First-principles data

When V_In-H_i in bixbyite In2O3 (Ia-3, No. 206) (charge -1, spin 1/2, on the In site with 6 O at a mean 2.19 Å, about C1 symmetry, nucleus: In with 6 O at 2.13 to 2.25 Å, 2.25 Å from the atom with the most spin) is calculated with PBEsol on HSE06 geometries (remark: this charge is never the stable one; the isotropic part lacks core polarization), the isotropic hyperfine coupling constant a_iso for ¹¹⁵In is -77.6 MHz and the b(¹¹⁵In) (A∥ = a + 2b) is -2.22 MHz.

We ran transition-state theory on r2SCAN+rVV10 on 1-hexyne adsorbed on clean Cu(111) (0.88 nm² cell, gas at 10 Pa) and found that its log10(equilibrium coverage) of the molecularly adsorbed species at 250 °C, as a fraction of sites and with reactions neglected is 0.0.

We ran rev-vdW-DF2 on r2SCAN+rVV10 geometries on the reaction Si-N + NH3 → Si-NH2 + H-N of one molecule with one Si-N bond in a-SiCN:H (39 at.% H, Si36N22C28H54) (at one 1.77 Å bond picked for a low transition state, with the attacked Si bonded to 2 N and 2 C, and the leaving N to 1 H and 2 Si at angles of 116° and 118° to the bond) (remark: barely checked against measurements; the glass is a bond-switching model; probably about 0.2 eV too low, to judge by coupled cluster on molecules) and found that its energy of the activated complex relative to the free gas and the bare glass is 0.78 eV and its barrier to reaction from the molecule's energetically most favourable state beside the bond is 1.23 eV.

When (Mg, W) co-doped monoclinic Hf0.5Zr0.5O2 (P21/c) with 3.12% Mg and 3.12% W on the cation sites (stress-free, one quasi-random Hf15Zr15MgWO64 cell) is calculated with r2SCAN+rVV10, the Q_Bader(Mg), mean is 1.78 e, the Q_Bader(Hf), mean is 2.72 e, the Q_Bader(Zr), mean is 2.68 e, the Q_Bader(W), mean is 3.14 e and the Q_Bader(O), mean is -1.34 e.